Calculated properties

At the DD-r2SCAN level, the (Hᵢ + Al_Ge) complex in hexagonal germanium(IV) oxide (most stable geometry for each charge state) (remark: not checked against measurements) shows a defect relaxation volume in charge state +1 at EF = E_VBM of 3.0 Å^3 and a relaxation volume at charge +1, Fermi level at the bottom of the conduction band of 10.6 Å^3.
At the HSE06 level, interstitial Ti in wurtzite BeO in P63mc shows a minimum Ti–O interatomic distance in charge state +4 of 1.81 Å, a minimum Ti–Be interatomic distance in charge state -3 of 1.98 Å and a minimum Ti–Be interatomic distance in charge state -4 of 1.95 Å.